First-principles data

We ran GFN1-xTB (tight binding) on AsBiIn4P2 in R3m, #160 and found that its bulk modulus B_0 is 53 GPa.
When Co2SiV in Fm-3m, #225 is calculated with PBE, the bulk modulus B_0 is 221 GPa.
When ordered Cd0.25Hg0.75Te in P-43m, #215 is calculated with PET-MAD-S 1.6 (machine-learned potential), the bulk modulus B_0 is 38 GPa.
When Nb4O5S5 in P-1, #2 is calculated with SevenNet-0 (machine-learned potential), the bulk modulus B_0 is 36 GPa.